compound  symmetry  functional  energy of mixing from AgHg2InS4 and AgHg2InSe4 in the I-42m structure [meV/atom]
monoclinic Ag1 Hg2 In1 S3 Se1  Cm  r2SCAN+SOC  1.957